Computed values

With r²SCAN, we obtain for BaCa2Al (P4mm, #99) an Al NQCC (absolute value) of 3.87 MHz and a highest nuclear quadrupole resonance frequency of aluminum of 1.16 MHz.